Simulation summary

ZrTiVN3 in P3m1, S substituting for N (next to 3 Ti and 3 V), 1 in 12 / PBEsol+DMFT / largest persistent d-electron local moment in the paramagnet: 0.969 μB / largest instantaneous d-electron local moment: 2.039 μB
CoNi<sub>2</sub>Se<sub>4</sub> in C2/m, No. 12, (010)-oriented surface, 5.4 Å slab / PBEsol+DMFT / largest persistent d-electron local moment in the paramagnet: 0.299 μB / largest instantaneous d-electron local moment: 1.493 μB / effective mass enhancement: 1.336
MgMnBi<sub>2</sub>S<sub>4</sub>Br<sub>2</sub> in C2/m, No. 12 / PBEsol+DMFT (remark: not the ground state) / largest persistent d-electron local moment in the paramagnet: 4.816 μB / largest instantaneous d-electron local moment: 4.835 μB
Co<sub>8</sub>Pd in I4/mmm, No. 139 / PBEsol+DMFT / largest persistent d-electron local moment in the paramagnet: 0.992 μB / largest instantaneous d-electron local moment: 1.689 μB